Calculated properties

Formula; Space group; Theory; Density of states at the Fermi level [per eV per atom]
PtAg2Zn6; C2/c; r²SCAN; 0.24
Cu3ZnNi4O12; Im-3; r²SCAN+U; 0.18
Ag3 Bi1 Cd2 O6; C2/m; r²SCAN; 0.044
Au1 Ga4 Pt1 Sr2; Amm2; r²SCAN; 0.39
ordered LaSb0.5P0.5; R-3m; r²SCAN+rVV10; 0.082
Ag1 Br9 Cs3 Tl2; P-3m1; r²SCAN+rVV10; 0.089
Hg5 Mn2; P4/mbm; r²SCAN; 0.37
Sr3Ag3Au; C2/m; r²SCAN; 0.53